DFT results

polar orthorhombic (Pca21) HfO2 with Gd on 6.25% of the cation sites and compensating vacancies on 1.56% of the O sites, (111) film at -2% biaxial strain, one quasi-random Hf30Gd2O63 cell, uniform polarization reversal through the tetragonal structure by r2SCAN (remark: the same calculation in r2SCAN+rVV10 missed its lab check; real films switch at far lower fields) => intrinsic switching field from the maximum slope of the energy path, forward 8.1 MV/cm, theoretical intrinsic coercivity from the steepest slope of the polarization-reversal path, backward 9.6 MV/cm